Simulation summary

PBEsol predicts that In2GaSb3 (P3m1) ((0001)-plane biaxial strain: +3%, cell clamped out of plane) has an average nearest-neighbor distance of 2.786 Å, a d_min(Sb–first shell) of 2.683 Å and a distance from antimony to the furthest atom in its first coordination sphere of 2.857 Å.
PBE predicts that SrPbZrSnO6 (Pm) (on the lattice of SrPbZrTiO6) has an average nearest-neighbor distance of 2.136 Å and a mean bond length between the Sn site and its 5 nearest neighbours of 2.030 Å.
PBEsol gives InS (Fm-3m) (on the lattice of InSe) an average nearest-neighbor distance of 2.902 Å and a mean bond length between the S site and its 6 nearest neighbours of 2.902 Å.
PBEsol predicts that BiSbO4 (bismuth antimonate) (P2_1/c) ((001)-plane biaxial strain: -4.5%, cell clamped out of plane) has an average nearest-neighbor distance of 1.989 Å, a d_min(O–first shell) of 1.886 Å and a distance from oxygen to the furthest atom in its first coordination sphere of 1.996 Å.